Compound & Space group & Case & Method & Remark & Result \\
\hline
orthorhombic strontium stannate & Pnma & Ca on the Sr site, 1 in every 8 substituted & hybrid DFT (HSE06) & - & substitution energy 0.07 eV \\
Cu4 Pd7 Ti1 & P$\bar{3}$m1 & - & r²SCAN+SOC & doubtful: it includes the strain energy of another functional's geometry & formation energy -0.23 eV per atom \\
Ag3 Hg2 In3 Se6 Te2 & P1 & - & r²SCAN+D4 & - & volume 29.4 Å³ per atom \\
Na2CrO4 & I-42m & (100) surface, 11.0 Å film & optPBE-vdW & - & ionization potential 6.77 eV \\
La3 Pt2 Rh1 Sn3 & P31m & neutral Pt self-interstitial, vs. pure elements, 27 atoms/cell & r²SCAN+SOC & doubtful: it includes the strain energy of another functional's geometry & formation energy 1.74 eV \\
Mo1 O8 Ti1 V2 & Cmm2 & F on the O site (site 3 of 4), 1 in every 16 substituted & DFT-PBEsol & - & density of states within about 0.4 eV of the Fermi level 0.516 states/eV per atom; spin polarisation near the Fermi level 32.46 %; net spin moment of the cell 7.545 μB; largest spin moment on one atom 1.153 μB \\
hexagonal GST-147 & - & Pd on the Sb site (site 2 of 2), 1 in every 16 substituted & DFT-PBEsol & - & theoretical gap between filled and empty levels 0.000 eV \\
L12 TaRh3 & Pm-3m & (111) surface, 17.8 Å film & DFT (r2SCAN) & - & work function 4.93 eV \\
La2 Sr1(1 1 0) surface & I4/mmm & 10.6 Å thick & hybrid DFT (HSE06) & doubtful: it includes the strain energy of another functional's geometry & surface energy 0.57 J/m² \\
I1 Na1 O4(0 0 1) surface & C2/c & 8.8 Å thick & DFT (r2SCAN) & - & theoretical smallest direct gap 2.939 eV \\
CsPdBr3 & C2/m & (010) surface, 16.1 Å film & DFT-PBEsol & - & electron affinity 4.71 eV \\
Li3 Nb4 O12 Sr1 & Im$\bar{3}$ & P on the O site, 1 in every 24 substituted & hybrid DFT (HSE06) & - & density of states within about 0.4 eV of the Fermi level 0.072 states/eV per atom \\
Fe3 Ni5 & R3m & - & N12 & - & density of states within about 0.2 eV of the Fermi level 1.270 states/eV per atom; spin polarisation near the Fermi level -54.06 %; largest spin moment on one atom 2.384 μB \\
Ag2 K2 Te4 Zr1 & C2 & neutral Ag vacancy defect (site 2 of 2), simulation box of 36 atoms & DFT (r2SCAN) & - & mean outward shift of the defect site's first shell of neighbours -0.040 Å; largest shift of a host atom 0.086 Å \\
strontium tetraborate & Pmn2$_{1}$ & Ge on the B site (site 2 of 2), 1 in every 16 substituted & DFT (r2SCAN) & doubtful: the cell isn't fully relaxed & net spin moment of the cell 1 μB; largest spin moment on one atom 0.170 μB \\
In4 Mg9 & I4/m & neutral Mg-on-In antisite defect, simulation box of 39 atoms & v2-sregTM & - & density of states within about 0.4 eV of the Fermi level 0.395 states/eV per atom \\